compound & system & functional & remark & result \\
\hline
I-adsorbed IrSi(011) (Si termination, axis order b < a < c) & cell cross-section 1.57 nm^2 & RPBE//rev-vdW-DF2 & not checked against measurements; lies above a mixture of thinner and denser layers in rev-vdW-DF2 & mean formation energy per adsorbate (8.3 per nm², against I2(g)) -0.57 eV; mean formation energy per adsorbate (8.9 per nm², against I2(g)) -0.48 eV \\
F adatom layer on the (211) face of rhodium & cell cross-section 1.07 nm^2 & optB88-vdW//rev-vdW-DF2 & - & mean formation energy per adsorbate (0.9 per nm², against F2(g)) -3.16 eV; mean formation energy per adsorbate (3.7 per nm², against F2(g)) -3.03 eV; mean formation energy per adsorbate (5.6 per nm², against F2(g)) -2.87 eV; mean formation energy per adsorbate (7.5 per nm², against F2(g)) -2.78 eV; mean formation energy per adsorbate (9.4 per nm², against F2(g)) -2.68 eV; mean formation energy per adsorbate (13.1 per nm², against F2(g)) -2.49 eV \\
an adlayer of atomic C on Al-terminated Al3Ta(110) & 1.4 nm² cell & r2SCAN+rVV10//rev-vdW-DF2 & not checked against measurements; the surface itself rearranges & mean formation energy per adsorbate (9.3 per nm², against CH4(g) and H2(g)) 2.27 eV; mean formation energy per adsorbate (10.0 per nm², against CH4(g) and H2(g)) 2.26 eV \\
an adlayer of NH2 on Si-terminated NbSi2(10-12) & 1.53 nm² cell & rev-vdW-DF2 & not checked against measurements; the surface itself rearranges; may be far too high, as forms that rebuild the surface were set aside & mean formation energy per adsorbate (15.6 per nm², against NH3(g) and H2(g)) -0.17 eV \\
an adlayer of SiH on Mo(321) & 1.11 nm² cell & optB88-vdW//rev-vdW-DF2 & - & mean formation energy per adsorbate (11.7 per nm², against SiH4(g) and H2(g)) -1.20 eV; mean formation energy per adsorbate (12.6 per nm², against SiH4(g) and H2(g)) -1.11 eV \\
atomic bromine overlayer on the Si/Ti-terminated (131) surface of C54-phase TiSi2 (a < b < c setting) & cell cross-section 1.11 nm^2 & optB88-vdW//rev-vdW-DF2 & not checked against measurements; the surface itself rearranges & mean formation energy per adsorbate (10.9 per nm², against Br2(g)) -1.38 eV \\
NH on Ni(111) & cell cross-section 0.85 nm^2 & optB88-vdW//rev-vdW-DF2 & not checked against measurements; the surface itself rearranges; at best metastable in rev-vdW-DF2 & mean formation energy per adsorbate (15.3 per nm², against NH3(g) and H2(g)) 0.80 eV \\
Si adatom layer on the (111) face of copper & cell cross-section 0.9 nm^2 & rev-vdW-DF2 & at best metastable in rev-vdW-DF2 & mean formation energy per adsorbate (15.5 per nm², against SiH4(g) and H2(g)) -0.25 eV; mean formation energy per adsorbate (16.6 per nm², against SiH4(g) and H2(g)) -0.17 eV; mean formation energy per adsorbate (17.7 per nm², against SiH4(g) and H2(g)) -0.06 eV \\
an adlayer of atomic C on Si-terminated PtSi(011) (axes b < a < c) & 1.58 nm² cell & r2SCAN+rVV10//rev-vdW-DF2 & not checked against measurements; the surface itself rearranges & mean formation energy per adsorbate (10.1 per nm², against CH4(g) and H2(g)) 3.51 eV \\
adlayer of tmm on Ru(10-15) & 1.35 nm² cell, tmm: trimethylenemethane & r2SCAN+rVV10//rev-vdW-DF2 & a forced packing, past saturation; may be too high, as it was run without spin & mean formation energy per adsorbate (4.4 per nm², against CH4(g) and H2(g)) 3.31 eV \\
Al(CH3) adlayer on the Al-terminated γ-TiAl(110) surface & cell cross-section 1.37 nm^2 & rev-vdW-DF2 & not checked against measurements; at best metastable in rev-vdW-DF2 & mean formation energy per adsorbate (10.2 per nm², against Al(s), CH4(g) and H2(g)) 0.31 eV; mean formation energy per adsorbate (11.0 per nm², against Al(s), CH4(g) and H2(g)) 0.47 eV \\
adlayer of SiCl on the Si termination of NiSi2(111) & cell cross-section 1.15 nm^2 & r2SCAN+rVV10//rev-vdW-DF2 & not checked against measurements; the surface itself rearranges & mean formation energy per adsorbate (6.9 per nm², against SiH4(g), HCl(g) and H2(g)) -1.21 eV; mean formation energy per adsorbate (7.8 per nm², against SiH4(g), HCl(g) and H2(g)) -1.16 eV \\
adlayer of MoCp on Si-terminated tetragonal MoSi2(112) & cell cross-section 1.65 nm^2 & rev-vdW-DF2 & not checked against measurements; a forced packing, past saturation & mean formation energy per adsorbate (4.2 per nm², against Mo(s), CH4(g) and H2(g)) 4.38 eV; mean formation energy per adsorbate (4.8 per nm², against Mo(s), CH4(g) and H2(g)) 4.95 eV \\
Cl adlayer on the mixed Al/Sc-terminated Al3Sc(111) surface & cell cross-section 1.16 nm^2 & rev-vdW-DF2 & not checked against measurements; the surface itself rearranges & mean formation energy per adsorbate (11.2 per nm², against Cl2(g)) -2.12 eV \\
Cp/NiSi(111) (Ni/Si-terminated) & cell cross-section 1.16 nm^2 & r2SCAN+rVV10//rev-vdW-DF2 & not checked against measurements; the surface itself rearranges & mean formation energy per adsorbate (3.5 per nm², against CH4(g) and H2(g)) 5.44 eV; mean formation energy per adsorbate (4.3 per nm², against CH4(g) and H2(g)) 5.87 eV \\
CN* on Al/Co-terminated CoAl(110) & cell cross-section 0.91 nm^2 & r2SCAN+rVV10//rev-vdW-DF2 & not checked against measurements; at best metastable in rev-vdW-DF2; the energy of spin polarization is rev-vdW-DF2's; the slab's lower magnetic state isn't used & mean formation energy per adsorbate (8.8 per nm², against CH4(g), NH3(g) and H2(g)) 2.41 eV \\
an adlayer of NH2 on Ir(211) & 1.09 nm² cell & RPBE//rev-vdW-DF2 & - & mean formation energy per adsorbate (12.8 per nm², against NH3(g) and H2(g)) 0.48 eV \\
adlayer of EtCp on Ni-terminated δ-Ni2Si(100) (axes b < a < c) & cell cross-section 1.57 nm^2 & r2SCAN+rVV10//rev-vdW-DF2 & not checked against measurements & mean formation energy per adsorbate (0.6 per nm², against CH4(g) and H2(g)) 6.09 eV; mean formation energy per adsorbate (1.3 per nm², against CH4(g) and H2(g)) 6.12 eV; mean formation energy per adsorbate (1.9 per nm², against CH4(g) and H2(g)) 6.17 eV; mean formation energy per adsorbate (2.5 per nm², against CH4(g) and H2(g)) 6.44 eV; mean formation energy per adsorbate (3.8 per nm², against CH4(g) and H2(g)) 7.23 eV \\
an adlayer of atomic N on Si-terminated tetragonal WSi2(112) & 1.24 nm² cell & rev-vdW-DF2 & not checked against measurements; the surface itself rearranges & mean formation energy per adsorbate (4.8 per nm², against N2(g)) -0.95 eV; mean formation energy per adsorbate (7.2 per nm², against N2(g)) -0.90 eV; mean formation energy per adsorbate (9.6 per nm², against N2(g)) -0.80 eV \\
OH* on Al-terminated θ-CuAl2(001) & cell cross-section 1.46 nm^2 & rev-vdW-DF2 & not checked against measurements; the surface itself rearranges & mean formation energy per adsorbate (10.9 per nm², against H2O(g) and H2(g)) -1.60 eV \\
NH* on N/Ti-terminated TiN(100) & cell cross-section 1.07 nm^2 & optB88-vdW//rev-vdW-DF2 & not checked against measurements & mean formation energy per adsorbate (0.9 per nm², against NH3(g) and H2(g)) 0.45 eV; mean formation energy per adsorbate (3.7 per nm², against NH3(g) and H2(g)) 0.54 eV \\
an adlayer of N(CH3)2 on Si-terminated CoSi2(111) & 1.12 nm² cell & optB88-vdW//rev-vdW-DF2 & not checked against measurements; the surface itself rearranges; the thin slab's top layer has slid & mean formation energy per adsorbate (6.3 per nm², against CH4(g), NH3(g) and H2(g)) 1.81 eV \\
MeCp adlayer on the Pt(111) surface & cell cross-section 1.29 nm^2 & r2SCAN+rVV10//rev-vdW-DF2 & not checked against measurements; a forced packing, past saturation & mean formation energy per adsorbate (3.9 per nm², against CH4(g) and H2(g)) 6.24 eV \\
CH3C* on Al/Ni-terminated NiAl(110) & cell cross-section 0.94 nm^2 & rev-vdW-DF2 & not checked against measurements & mean formation energy per adsorbate (1.1 per nm², against CH4(g) and H2(g)) 2.10 eV; mean formation energy per adsorbate (2.1 per nm², against CH4(g) and H2(g)) 2.12 eV; mean formation energy per adsorbate (3.2 per nm², against CH4(g) and H2(g)) 2.15 eV; mean formation energy per adsorbate (4.3 per nm², against CH4(g) and H2(g)) 2.20 eV; mean formation energy per adsorbate (5.3 per nm², against CH4(g) and H2(g)) 2.18 eV; mean formation energy per adsorbate (6.4 per nm², against CH4(g) and H2(g)) 2.20 eV \\